Computed values

hydroxylated anatase TiO$_2$ (001) facet with 4.7 singly coordinated OH groups per nm², Cl atom (bonded to Si) of intact adsorbed SiHCl3, adsorbate coverage of 0.78 per nm² by r²SCAN ΔSCF on r²SCAN+rVV10 geometries (remark: not checked against measurements; the real surface's full reconstruction is left out) -> E$_B$(Cl 2p3/2) − E$_B$(Cl 2p3/2, Cl bonded to Si in SiHCl$_3$ gas) -1.46 eV, initial-state contribution to the Cl 2p3/2 core-level shift relative to Cl bonded to Si in gas-phase SiHCl$_3$ -0.17 eV, final-state contribution to the Cl 2p3/2 core-level shift relative to Cl bonded to Si in gas-phase SiHCl$_3$ -1.29 eV
surface-hydroxylated m-HfO$_2$($\bar{1}$11) (2.3 OH_t and 2.3 OH_br per nm²), Cl atom (bonded to Hf of the surface) of intact adsorbed SiH3Cl, adsorbate coverage of 0.76 per nm² by HSE06 ΔSCF on r²SCAN+rVV10 geometries (remark: not checked against measurements; partly dissociated, with a bond stretched by over 18%; at best metastable, as a reacted form is lower) -> E$_B$(Cl 2p3/2) − E$_B$(Cl 2p3/2, Cl bonded to Si in SiH$_3$Cl gas) -2.85 eV
adsorbate-free Pd (111) facet, Cl atom (bonded to 3 Pd of the surface; one of 2 alike) of reacted Si2Cl6 (split into Cl3Si (on Pd), 2 × Cl (on Pd) and ClSi (on Pd)), adsorbate coverage of 0.95 per nm² by RPBE ΔSCF on r²SCAN+rVV10 geometries (remark: not checked against measurements; other products may be lower) -> Cl 2p3/2 binding energy shift relative to Cl bonded to Si in gas-phase Si$_2$Cl$_6$ (work function of the adsorbate-free surface added) -3.29 eV
pristine (0001) facet of hexagonal-phase La$_2$O$_3$, Cl atom (in Cl2HSi; bonded to Si, and to La of the surface; one of 2 alike) of reacted SiHCl3 (split into Cl2HSi (on La and O) and Cl (on La)), adsorbate coverage of 0.83 per nm² by r²SCAN ΔSCF on r²SCAN+rVV10 geometries (remark: not checked against measurements; other products may be lower; a little less sure, as it converged slowly) -> E$_B$(Cl 2p3/2) − E$_B$(Cl 2p3/2, Cl bonded to Si in SiHCl$_3$ gas) -1.87 eV, final-state contribution to the Cl 2p3/2 core-level shift relative to Cl bonded to Si in gas-phase SiHCl$_3$ -1.19 eV
dimerized (100) face of Si$_{0.5}$Ge$_{0.5}$, each dimer carrying OH on its silicon atom and H on its germanium atom, with the OH groups zigzagging from side to side along the row, Cl atom (bonded to Ge of the surface) of reacted Cl2 (split into Cl (on Ge) and Cl (on Si)), adsorbate coverage of 0.82 per nm² by r²SCAN ΔSCF on r²SCAN+rVV10 geometries (remark: not checked against measurements; one random arrangement of the alloy; other products may be lower) -> Cl 2p3/2 core-electron binding energy shift (ΔCEBE) relative to Cl bound to Cl in an isolated Cl$_2$ molecule -4.69 eV, initial-state (IS) contribution to the Cl 2p3/2 core-electron binding energy (CEBE) shift from Cl bound to another Cl atom in gaseous Cl$_2$ -2.02 eV, ΔBE_final-state(Cl 2p3/2) relative to Cl bonded to Cl in Cl$_2$(g) -2.67 eV
adsorbate-free Ir (111) facet, Cl atom (bonded to W, and to Ir of the surface; Cl-W 2.55 Å, Cl-surface Ir 2.40 Å; one of 2 alike) of intact adsorbed WOCl4, adsorbate coverage of 0.98 per nm² by RPBE ΔSCF on r²SCAN+rVV10 geometries (remark: not checked against measurements; partly dissociated, with a bond stretched by over 18%; at best metastable, as a reacted form is lower) -> Cl 2p3/2 binding energy shift relative to Cl bonded to W in gas-phase WOCl$_4$ (work function of the adsorbate-free surface added) -2.27 eV
adsorbate-free Cu (111) facet, Cl atom (bonded to C, and to Cu of the surface) of intact adsorbed CH3Cl, adsorbate coverage of 1.14 per nm² by RPBE ΔSCF on r²SCAN+rVV10 geometries (remark: not checked against measurements) -> Cl 2p3/2 binding energy shift relative to Cl bonded to C in gas-phase CH$_3$Cl (work function of the adsorbate-free surface added) -1.53 eV
wurtzite ZnO(10$\bar{1}$0) face after fluorination to 11.9 F atoms per nm², Cl atom (in AlCl2; bonded to Al; Cl-Al 2.08 Å) of reacted AlCl3 (split into AlCl2 (on F and O) and Cl (on Zn)), adsorbate coverage of 0.75 per nm² by HSE06 ΔSCF on r²SCAN+rVV10 geometries (remark: not checked against measurements; the surface is metastable, as it has a lower form; other products may be lower) -> E$_B$(Cl 2p3/2) − E$_B$(Cl 2p3/2, Cl bonded to Al in AlCl$_3$ gas) -1.20 eV
AlN(0001) with NH$_2$ (θ = 3/4) and NH$_3$ (θ = 1/4) coadsorbed on separate top-layer Al atoms, Cl atom (in ClF, which has no bond to the surface; bonded to F; accepting 2 H bonds from N) of reacted ClF3 (split into ClF2 (with no bond to the surface) and F (on H)), adsorbate coverage of 1.00 per nm² by r²SCAN ΔSCF on r²SCAN+rVV10 geometries (remark: not checked against measurements; the slab has an unscreened polarization field; other products may be lower; less sure, as electrons probably drifted into a level that the hole pulls down) -> Cl 2p3/2 XPS peak shift in binding energy, referenced to Cl with 3 bonded F neighbours in ClF$_3$ vapour -8.45 eV, final-state term of ΔBE(Cl 2p3/2) vs. gas-phase ClF$_3$ (reference Cl bonded to 3 F) -1.72 eV
bare a-Al$_2$O$_3$, Cl atom (bonded to Si) of intact adsorbed SiH2Cl2, adsorbate coverage of 0.90 per nm² by PBEsol ΔSCF on r²SCAN+rVV10 geometries (remark: not checked against measurements; one small patch, and a learned potential made the glass; at best metastable, as a reacted form is lower) -> E$_B$(Cl 2p3/2) − E$_B$(Cl 2p3/2, Cl bonded to Si in SiH$_2$Cl$_2$ gas) -0.11 eV
adsorbate-free W (110) facet, Cl atom (in Cl3W; bonded to W, and to W of the surface; one of 2 alike) of the adsorbed product of the step WCl4* → WCl3* + Cl* (earlier: WCl5 dissociates at its bond to Cl), adsorbate coverage of 0.88 per nm² by RPBE ΔSCF on r²SCAN+rVV10 geometries (remark: not checked against measurements; the product may have lower forms) -> Cl 2p3/2 binding energy shift relative to Cl bonded to H in gas-phase HCl (work function of the adsorbate-free surface added) -4.02 eV